First-principles data

Crystal & Functional & q(Ir) (Hirshfeld, product) [e] \\
\hline
vapor-phase conversion of IrCl(CO)$_3$ into IrH(CH$_3$O)Cl(CO)$_3$ via CH$_3$OH oxidative addition & ωB97X-D3(BJ) & 0.20 \\